| compound | symmetry | functional | energy of formation [eV per atom] | experimental value |
|---|---|---|---|---|
| BaY2Zr6N9 | C2/m | r²SCAN | -1.77 | - |
| rhombohedral cesium scandium selenide (CsSc2Se4) | R-3m | r2SCAN+rVV10 | -1.70 | - |
| MgNi8Zn11Ge4 | Cm | r2SCAN+rVV10 | -0.18 | - |
| trigonal Ni-Pd-Pt compound Ni2PdPt6 | P-31m | r²SCAN | -0.09 | - |
| cubic ZrV2O7 | Pa-3 | HSE | -2.80 | - |
| cubic lithium rhodium antimonide (Li2RhSb) | F-43m | r2SCAN+rVV10 | -0.58 | - |
| tetragonal Ca(BF4)2 | P4/nnc | r²SCAN | -3.45 | - |
| hexagonal KBaMg2AgAs3 | P6_3mc | GGA-PBEsol | -0.64 | - |
| NbO2(NO3) | C2/c | rev-vdW-DF2 | -1.52 | - |
| monoclinic Mg3(AsO4)2 | P2_1/c | r²SCAN | -2.23 | Mg3(AsO4)2 (phase not stated): formation enthalpy -3092.8 kJ/mol (298 K) |
| trigonal aluminum tungsten oxide (Al2WO6) | P321 | r²SCAN | -2.79 | - |
| triclinic magnesium aluminum titanium oxide (Mg4AlTi7O16) | P-1 | r2SCAN+U | -3.15 | - |